Formula, Space group, Method, Result
tetragonal Pd₆AgGa, P4/mmm, r2SCAN, states at the Fermi level per eV per atom of its element (Pd 4d) 1.01; states at the Fermi level per eV per atom of its element (Ag 4d) 0.11; states at the Fermi level per eV per atom of its element (Ga 4s) 0.12; states at the Fermi level per eV per atom of its element (Ga 4p) 0.22
rhombohedral Cu₃GaTe₄, R3m, r²SCAN+rVV10, states at the Fermi level per eV per atom of its element (Cu 3d) 0.38; states at the Fermi level per eV per atom of its element (Ga 4s) 0.057; states at the Fermi level per eV per atom of its element (Ga 4p) 0.072; states at the Fermi level per eV per atom of its element (Te 5s) 0.017; states at the Fermi level per eV per atom of its element (Te 5p) 0.68
tetragonal Zr₃TcHg₂, P4/mmm, r2SCAN, states at the Fermi level per eV per atom of its element (Zr 4d) 1.01; states at the Fermi level per eV per atom of its element (Tc 4d) 0.28; states at the Fermi level per eV per atom of its element (Hg 5d) 0.047
hexagonal Nb₂V₃Al, P6₃/mmc, r2SCAN, states at the Fermi level per eV per atom of its element (Nb 4d) 0.86; states at the Fermi level per eV per atom of its element (V 3d) 1.18; states at the Fermi level per eV per atom of its element (Al 3p) 0.22
tetragonal Mn₂CoB₂, P4/mbm, r2SCAN, states at the Fermi level per eV per atom of its element (Mn 3d) 0.43; states at the Fermi level per eV per atom of its element (Co 3d) 0.28; states at the Fermi level per eV per atom of its element (B 2p) 0.20
monoclinic Ca₅Ni₂, C2/c, r2SCAN, states at the Fermi level per eV per atom of its element (Ca 3d) 0.41; states at the Fermi level per eV per atom of its element (Ni 3d) 0.26
monoclinic InGa₈Al₂, C2/m, r2SCAN, states at the Fermi level per eV per atom of its element (In 5s) 0.078; states at the Fermi level per eV per atom of its element (In 5p) 0.21; states at the Fermi level per eV per atom of its element (Ga 4s) 0.091; states at the Fermi level per eV per atom of its element (Ga 4p) 0.25; states at the Fermi level per eV per atom of its element (Al 3p) 0.22
triclinic La₃Fe, P1̄, r2SCAN, states at the Fermi level per eV per atom of its element (La 5d) 0.71; states at the Fermi level per eV per atom of its element (La 4f) 0.067; states at the Fermi level per eV per atom of its element (Fe 3d) 0.40
TiWGe, Pnma, r2SCAN, states at the Fermi level per eV per atom of its element (Ti 3d) 0.73; states at the Fermi level per eV per atom of its element (W 5d) 0.43; states at the Fermi level per eV per atom of its element (Ge 4s) 0.007; states at the Fermi level per eV per atom of its element (Ge 4p) 0.069
Cu2HfGa, Fm-3m, r2SCAN, states at the Fermi level per eV per atom of its element (Cu 3d) 0.071; states at the Fermi level per eV per atom of its element (Hf 5d) 0.58; states at the Fermi level per eV per atom of its element (Ga 4s) 0.012; states at the Fermi level per eV per atom of its element (Ga 4p) 0.17
Sr3Pt2Sn7, Cmmm, r2SCAN, states at the Fermi level per eV per atom of its element (Sr 4d) 0.36; states at the Fermi level per eV per atom of its element (Pt 5d) 0.27; states at the Fermi level per eV per atom of its element (Sn 5s) 0.088; states at the Fermi level per eV per atom of its element (Sn 5p) 0.46
rhombohedral HfNb₂Fe₉, R3̄m, r2SCAN, states at the Fermi level per eV per atom of its element (Hf 5d) 0.32; states at the Fermi level per eV per atom of its element (Nb 4d) 1.28; states at the Fermi level per eV per atom of its element (Fe 3d) 0.43
orthorhombic TaIr₂, Cmmm, r2SCAN, states at the Fermi level per eV per atom of its element (Ta 5d) 0.46; states at the Fermi level per eV per atom of its element (Ir 5d) 0.34
orthorhombic WFe₄Ge, Imma, r2SCAN, states at the Fermi level per eV per atom of its element (W 5d) 0.61; states at the Fermi level per eV per atom of its element (Fe 3d) 0.48; states at the Fermi level per eV per atom of its element (Ge 4s) 0.024; states at the Fermi level per eV per atom of its element (Ge 4p) 0.12
tetragonal CrRhIr, I4mm, r2SCAN, states at the Fermi level per eV per atom of its element (Cr 3d) 0.58; states at the Fermi level per eV per atom of its element (Rh 4d) 0.86; states at the Fermi level per eV per atom of its element (Ir 5d) 0.86
orthorhombic VWMo₁₄, Cmmm, r2SCAN, states at the Fermi level per eV per atom of its element (V 3d) 0.59; states at the Fermi level per eV per atom of its element (W 5d) 0.31; states at the Fermi level per eV per atom of its element (Mo 4d) 0.43
SrPdAu, C2/m, r2SCAN, states at the Fermi level per eV per atom of its element (Sr 4d) 0.32; states at the Fermi level per eV per atom of its element (Pd 4d) 0.21; states at the Fermi level per eV per atom of its element (Au 5d) 0.072
SrPtAl2Ge, I4mm, r2SCAN, states at the Fermi level per eV per atom of its element (Sr 4d) 0.25; states at the Fermi level per eV per atom of its element (Pt 5d) 0.18; states at the Fermi level per eV per atom of its element (Al 3p) 0.22; states at the Fermi level per eV per atom of its element (Ge 4s) 0.013; states at the Fermi level per eV per atom of its element (Ge 4p) 0.31
tetragonal Hf₃Mn₂Al, P4/mmm, r2SCAN, states at the Fermi level per eV per atom of its element (Hf 5d) 0.29; states at the Fermi level per eV per atom of its element (Mn 3d) 0.80; states at the Fermi level per eV per atom of its element (Al 3p) 0.25
NdAu2In, Fm-3m, r2SCAN, states at the Fermi level per eV per atom of its element (Nd 5d) 0.61; states at the Fermi level per eV per atom of its element (Au 5d) 0.078; states at the Fermi level per eV per atom of its element (In 5s) 0.027; states at the Fermi level per eV per atom of its element (In 5p) 0.49
La2RuAl3, R-3m, r2SCAN, states at the Fermi level per eV per atom of its element (La 5d) 0.62; states at the Fermi level per eV per atom of its element (La 4f) 0.11; states at the Fermi level per eV per atom of its element (Ru 4d) 1.15; states at the Fermi level per eV per atom of its element (Al 3p) 0.33
tetragonal Mn₃Pd₁₂Pt, P4/mmm, r2SCAN, states at the Fermi level per eV per atom of its element (Mn 3d) 0.16; states at the Fermi level per eV per atom of its element (Pd 4d) 0.87; states at the Fermi level per eV per atom of its element (Pt 5d) 1.35
orthorhombic Y₄Cu₃Ag, Pmmm, r2SCAN, states at the Fermi level per eV per atom of its element (Y 4d) 0.72; states at the Fermi level per eV per atom of its element (Cu 3d) 0.091; states at the Fermi level per eV per atom of its element (Ag 4d) 0.053
monoclinic ordered W₀.₂Mo₀.₈, C2/m, r2SCAN, states at the Fermi level per eV per atom of its element (W 5d) 0.38; states at the Fermi level per eV per atom of its element (Mo 4d) 0.47
tetragonal La₅Cu₄Ag, P4/mmm, r2SCAN, states at the Fermi level per eV per atom of its element (La 5d) 0.96; states at the Fermi level per eV per atom of its element (La 4f) 0.12; states at the Fermi level per eV per atom of its element (Cu 3d) 0.11; states at the Fermi level per eV per atom of its element (Ag 4d) 0.063
monoclinic Y₂NbC₂, C2/c, r2SCAN, states at the Fermi level per eV per atom of its element (Y 4d) 0.57; states at the Fermi level per eV per atom of its element (Nb 4d) 0.52; states at the Fermi level per eV per atom of its element (C 2p) 0.093
tetragonal Sr₂YMn₃O₈, P4/mmm, r²SCAN+U, states at the Fermi level per eV per atom of its element (Sr 4d) 0.002; states at the Fermi level per eV per atom of its element (Y 4d) 0.010; states at the Fermi level per eV per atom of its element (Mn 3d) 0.26; states at the Fermi level per eV per atom of its element (O 2p) 0.062
orthorhombic Hf₂₇P₁₆, Immm, r2SCAN, states at the Fermi level per eV per atom of its element (Hf 5d) 0.56; states at the Fermi level per eV per atom of its element (P 3p) 0.064
BaAu10Sn, Pmmm, r2SCAN, states at the Fermi level per eV per atom of its element (Ba 5d) 0.38; states at the Fermi level per eV per atom of its element (Au 5d) 0.095; states at the Fermi level per eV per atom of its element (Sn 5s) 0.068; states at the Fermi level per eV per atom of its element (Sn 5p) 1.14
tetragonal CeCo₉Ge₄, I4/mcm, r2SCAN, states at the Fermi level per eV per atom of its element (Ce 5d) 0.39; states at the Fermi level per eV per atom of its element (Ce 4f) 1.76; states at the Fermi level per eV per atom of its element (Co 3d) 0.62; states at the Fermi level per eV per atom of its element (Ge 4s) 0.032; states at the Fermi level per eV per atom of its element (Ge 4p) 0.27
cubic TaNbCrRu, F4̄3m, r2SCAN, states at the Fermi level per eV per atom of its element (Ta 5d) 0.17; states at the Fermi level per eV per atom of its element (Nb 4d) 0.22; states at the Fermi level per eV per atom of its element (Cr 3d) 0.46; states at the Fermi level per eV per atom of its element (Ru 4d) 0.14
Sm3Os4Ge13, Pm-3n, r2SCAN, states at the Fermi level per eV per atom of its element (Sm 5d) 0.33; states at the Fermi level per eV per atom of its element (Os 5d) 0.57; states at the Fermi level per eV per atom of its element (Ge 4s) 0.032; states at the Fermi level per eV per atom of its element (Ge 4p) 0.28